First-principles data

We ran r2SCAN+rVV10 on the band of the symmetric N-C stretch of CH3 bonded to N (mixed with the torsion of OH bonded to Si; Si-O stretch of OH bonded to Si; the lower in wavenumber of 2 such; one mode per cell) at the reacting site after the step O-H* + SiMe2(NMe2)2 → O-SiMe(NMe2)2* + CH4 on (101)-oriented alpha-cristobalite SiO₂ with 4.9 Q3 Si-OH surface sites per nm² (supercell cross-section 1.6 nm²) (remark: not checked against measurements; the product may have lower forms) and found that its infrared intensity (per cell, field normal to the surface) is 12 km/mol.